Sn contact to AlP (001) by r2SCAN => interfacial energy σ 0.676 J/m²
Li on ZnS(001) by r2SCAN => interfacial energy σ -4.42 J/m²
La on InAlAs2(110) by r2SCAN => interfacial energy σ -3.42 J/m²
In contact to InP (001) by r2SCAN => interfacial energy σ 0.388 J/m²
PtSi contact to GaP (001) by r2SCAN => interfacial energy σ 0.812 J/m²
CoSi on Ge(001) by r2SCAN => interfacial energy σ 1.73 J/m²
Yb contact to Ge (001) by r2SCAN => interfacial energy σ -2.02 J/m²
BaSi6 contact to Si (001) by r2SCAN => interfacial energy σ 0.283 J/m²
Pd2Si contact to Ge (111) by r2SCAN => interfacial energy σ 0.642 J/m²
Zn contact to ZnS (001) by r2SCAN => interfacial energy σ 0.732 J/m²
Zr contact to Ge (111) by r2SCAN => interfacial energy σ -2.19 J/m²
Os contact to BP (110) by r2SCAN => interfacial energy σ 2.53 J/m²
Gd3Si5 on GaAs(001) by r2SCAN => interfacial energy σ -0.200 J/m²
Na contact to Ge (111) by r2SCAN => interfacial energy σ -0.198 J/m²
Pt2Si contact to Si (001) by r2SCAN => interfacial energy σ 0.637 J/m²
Hf5Si3 on Si(111) by r2SCAN => interfacial energy σ 1.06 J/m²